Calculated properties

Formula & Space group & Method & Mixing enthalpy with respect to F$\bar{4}$3m VCoGe and F$\bar{4}$3m VCoSi [meV atom⁻¹] \\
\hline
cubic V$_4$Co$_4$Si$_3$Ge & P$\bar{4}$3m & r²SCAN & 0.651 \\